First-principles data

GW (G0W0 from PBE) run on S2SnSr (Cm, monoclinic) finished: computed band gap = 0.8 eV
DFT-HSE06 run on ScHf5C6 (C2/m) finished: density of states within about 0.4 eV of the Fermi level = 0.192 states/eV per atom